Calculated properties

Task: estimate the HSE06 result for hafnium tin oxide (Hf₂SnO) (space group No. 43) (P = 4 GPa).
Answer: calculated VBM–CBM gap 0.00 eV